DFT results

HgBeZn2S4 (R3m, No. 160) was studied in DFT-LDA, where its formation energy equals -0.74 eV/atom.
Sb4AlNAs4 (I-4, No. 82) (+1% uniaxial strain along [110]) was studied in PET-OMAD-S (machine-learned potential) (remark: doubtful: the cells may differ in a second way, such as a distortion that only some of them made, so their differences needn't come from the stated change), where its lowest optical phonon at the zone centre (negative if imaginary) equals 52.23 cm⁻¹.